First-principles data

1. bare θ-TaN(0001), ending in Ta, recoil ejection of N from the surface, kick along the outward normal to the N atom, which has 6 N-Ta bonds to the surface and lies 1.47 Å below the highest atom, 0.89 nm² cell at 0 K: r²SCAN mean length of its N-Ta bonds to the surface (before the kick) 2.23 Å, Bader charge of the kicked N (before the kick) -1.59 e, mean Bader charge of the Ta bonded to it (before the kick) 1.20 e